{"compound": "near-interface V_Ga at SiO₂/GaN(11̄00)", "system": "GaN side of interface 2, depth 4.3 Å, 4 N first neighbours", "method": "hybrid DFT (HSE06)", "remark": "one site in one model; the defect moves or rebonds away from this site; not converged with the cell's size; this method missed its lab check", "defect transition level (+3/0) above EV of GaN [eV]": 0.98, "(+3/0) charge transition level below the CBM of GaN [eV]": 2.23, "trap energy ET − EV for the +3/0 transition, with respect to the a-SiO₂ valence band [eV]": 2.25, "thermodynamic transition level (+3/0), energy below the conduction band minimum of amorphous SiO₂ [eV]": 5.22}